| crystal | symmetry | system | method | result |
|---|---|---|---|---|
| Al | Fm-3m | +1.12% shear strain between [001] and [110] | mTASK | N(E) within ~0.2 eV of E_F 0.281 states/eV per atom; Fermi velocity averaged over the Fermi surface 17.25 10⁵ m/s |
| ScSbS2 | C2/c, no. 15 | - | r2SCAN | N(E) within ~0.2 eV of E_F 0.144 states/eV per atom |
| SrAlBi2 | P4/mmm | - | r²SCAN+SOC | N(E) within ~0.2 eV of E_F 0.408 states/eV per atom; Fermi velocity averaged over the Fermi surface 6.980 10⁵ m/s |
| Rh3Co4Ru | Cm | - | r2SCAN | N(E) within ~0.2 eV of E_F 0.913 states/eV per atom; spin polarization near the Fermi level -35.17 %; maximum site-projected spin moment 2.219 μB |